Calculated properties

When the F_O-Zn_Al complex in alpha-alumina (charge -1, spin 1/2, about C1 symmetry, nucleus: F with 2 Al at 1.75 to 2.10 Å and 1 Zn at 2.06 Å, part of the defect, 2.06 Å from the atom with the most spin) is calculated with DD-PBE0 on HSE06 geometries (remark: this charge is never the stable one), the isotropic ¹⁹F hyperfine coupling a is 1961 MHz, the axial ¹⁹F hyperfine coupling b (A∥ = a + 2b) is 158 MHz and the net spin on the atom (in its Voronoi cell) is 0.155 electrons.